Compound; Space group; System; Theory; Remark; ΔEf [eV]
monoclinic Sn₃TeSe₃; P2₁/m, #11; neutral V_{Se} (4-fold site), pure-element reservoirs, 28-atom supercell; BEEF-vdW; doubtful: it includes the strain energy of another functional's geometry; 0.60